First-principles data

Calculations on Mg3Cd2HgTe6 in Cm, #8 (under uniaxial strain of +1.5% in the [100] direction) with vdW-DF2 yield an electron band mass of 0.09 m_e.
Calculations on LiBi4Nb3O14 in C2/c, #15 (shear strain of +1.5% between the [001] and [010] directions) with HSE06 yield an electron band mass of 1.19 m_e.
With HSE06+D3(BJ), we obtain for C2H5N3O3 in Cc, #9 (at 3 gigapascals) an electron band mass of 2.07 m_e.
With HSE06, we obtain for LaBi2O4Cl in P4/mmm, #123 an electron band mass of 0.30 m_e.
With PBEsol, we obtain for Ba4Ga6O12S in I-43m, #217 (lattice parameters set to Sr4Ga6O12S values) an electron band mass of 0.42 m_e.
Calculations on BeHg3S4 in P-43m, #215 with r2SCAN yield an electron band mass of 0.11 m_e.
Calculations on La3Al15Ge5O37 in Cc, #9 with PBEsol (remark: doubtful: the cell isn't fully relaxed) yield an electron band mass of 0.47 m_e.
With PBEsol, we obtain for ordered W0.75Mo0.25O3 in I4mm, #107 (at 3 gigapascals) (remark: doubtful) an electron band mass of 0.23 m_e.
With mBJ, we obtain for SrMg2O3 in Immm, #71 (lattice parameters set to BaMg2O3 values) an electron band mass of 0.47 m_e.
Calculations on ZnGaAlS4 in I-4, #82 (at 0.5 gigapascals) with GLLB-SC yield an electron band mass of 0.30 m_e.
With r2SCAN, we obtain for Ca2BiSbO6 in R-3 an electron band mass of 0.59 m_e.
Calculations on Nb2O5 in Pmma, #51 (ε_biax = +1% in the (001) plane) with r2SCAN yield an electron band mass of 0.57 m_e. In experiments on unstrained Nb2O5 (phase not stated), the electron mass is 3 m_e (density-of-states).
Calculations on C5N4 in R3c, #161 with mTASK (remark: doubtful) yield an electron band mass of 3.93 m_e.
Calculations on C18H14O2S2 in P-1 with SCC-DFTB+LJ (tight binding) (remark: doubtful) yield an electron band mass of 5.13 m_e.
With PBEsol, we obtain for Pb2ScBiO6 in Fm-3m, #225 (lattice parameters set to Ba2ScBiO6 values) an electron band mass of 0.44 m_e.
With PBEsol, we obtain for BiSbSe3 in Cm, #8 an electron band mass of 0.11 m_e.
Calculations on Sn3WN6 in Cmc21, #36 with r2SCAN yield an electron band mass of 0.32 m_e.
Calculations on tetragonal YNbO4 in I41/a, #88 with r2SCAN-L yield an electron band mass of 2.36 m_e.
Calculations on CCl3F3Si in C2/m, #12 with r2SCAN+D3(BJ) yield an electron band mass of 2.11 m_e.
Calculations on Cd2SnGeP2Sb2 in C2, #5 with LMBJ yield an electron band mass of 0.05 m_e.
Calculations on InSH in Pm, #6 (under uniaxial strain of -1% in the [001] direction) with LDA yield an electron band mass of 0.29 m_e.
With PBEsol, we obtain for Cd3MgS2Te2 in Pmm2, #25 (ε_biax = -1.6% in the (100) plane) an electron band mass of 0.10 m_e.
Calculations on LuSc3C3 in Cc with HSE06 yield an electron band mass of 0.24 m_e.
With HSE06, we obtain for Hf2CN4 in P-3m1, #164 (ε_biax = +2% in the (0001) plane) an electron band mass of 0.89 m_e.
Calculations on C4H4GaI3N2 in P-1, #2 (+1.6% equibiaxial strain in (001), other strain components zero) with HSE06+D3(BJ) yield an electron band mass of 5.15 m_e.
With BEEF-vdW, we obtain for KHBr2 in I4/mcm (+4.5% shear strain between [001] and [100]) an electron band mass of 0.38 m_e.
Calculations on C7H3ClN2O2 in P-1 (at 4.5 GPa) with r2SCAN+D3(BJ)-ATM yield an electron band mass of 4.23 m_e.
Calculations on Mg4Pb3S6Se in R3m, #160 with r2SCAN yield an electron band mass of 0.83 m_e.
Calculations on Mg2CdHgTe4 in I-4, #82 (+3% equibiaxial strain in (001), other strain components zero) with WC yield an electron band mass of 0.10 m_e.
Calculations on In2AlP2As in P3m1 (+0.8% biaxial strain in the (0001) plane) with LAK yield an electron band mass of 0.14 m_e.
Calculations on BaSr3O3 in Imm2, #44 (ε_biax = -0.5% in the (001) plane) with PBEsol (remark: doubtful: the gap is so narrow that the bands may be inverted) yield an electron band mass of 0.26 m_e.
Calculations on Rb2InBiCl6 in R3 with PBEsol yield an electron band mass of 0.59 m_e.